Simulation summary

LDA gives BaAg2O2 (I41/amd) (remark: doubtful: it includes the strain energy of another functional's geometry) an enthalpy of formation of -1.38 eV per atom.
r2SCAN predicts that Ta4Co3IrGe4 (R3m) has an enthalpy of formation of -0.14 eV per atom.
r2SCAN predicts that Ti2TaFe (P4/mmm) has an enthalpy of formation of -0.06 eV per atom.
RPA@r2SCAN gives La3RhIn4 (Im-3m) an enthalpy of formation of -0.21 eV per atom.
r2SCAN+SOC predicts that Cs2Rh2SeS3 (Cm) (remark: doubtful: it includes the strain energy of another functional's geometry) has an enthalpy of formation of -0.87 eV per atom.
MACE-MPA-0 (machine-learned potential) gives SrNiSi2 (R-3m) an enthalpy of formation of -0.55 eV per atom.
BEEF-vdW predicts that BaLaCuS3 (P21/m) (remark: doubtful: it includes the strain energy of another functional's geometry) has an enthalpy of formation of -1.80 eV per atom.
r2SCAN predicts that CsRbAg6Te3S (Cm) has an enthalpy of formation of -0.45 eV per atom.
r2SCAN gives CrMnSb2O8 (Cmmm) (remark: not the ground state) an enthalpy of formation of -1.85 eV per atom.
LDA predicts that Te2As2S (R-3m) has an enthalpy of formation of -0.12 eV per atom.
HSE06 predicts that Ca4PBr5 (C2/m) has an enthalpy of formation of -2.07 eV per atom.
r2SCAN+rVV10+SOC gives ScPt4Al3 (R-3m) (remark: doubtful: it includes the strain energy of another functional's geometry) an enthalpy of formation of -1.07 eV per atom.
r2SCAN+rVV10 gives HfAuIn (P-6m2) an enthalpy of formation of -0.37 eV per atom.
r2SCAN gives Li2CdSiS4 (I-4) an enthalpy of formation of -1.15 eV per atom.
r2SCAN predicts that YNi4Ga2Al (R-3m) has an enthalpy of formation of -0.51 eV per atom.
PBEsol predicts that Ti2PdNi2 (P4/mbm) has an enthalpy of formation of -0.52 eV per atom.
r2SCAN+D3(BJ)-ATM predicts that IrIn2O6 (Pnnm) has an enthalpy of formation of -1.25 eV per atom.
LDA gives Na3Ba3Sb2Bi (P-62m) (remark: doubtful: it includes the strain energy of another functional's geometry) an enthalpy of formation of -0.92 eV per atom.
PET-OMAD-S (machine-learned potential) gives Ta3Ti3In2 (I4mm) an enthalpy of formation of 0.02 eV per atom.
HSE06 predicts that A15 V3Pd has an enthalpy of formation of -0.17 eV per atom.
AM05 gives Pb8S5Se3 (Cm) (remark: doubtful: it includes the strain energy of another functional's geometry) an enthalpy of formation of -0.51 eV per atom.
HSE06 predicts that Ag2SnSe3 (Imm2) (remark: doubtful: it includes the strain energy of another functional's geometry) has an enthalpy of formation of -0.32 eV per atom.
SCAN predicts that Ru4Al5Ge (Cmmm) (remark: doubtful: it includes the strain energy of another functional's geometry) has an enthalpy of formation of -0.74 eV per atom.
PBEsol predicts that In2Ga3N3As2 (Cm) has an enthalpy of formation of -0.10 eV per atom.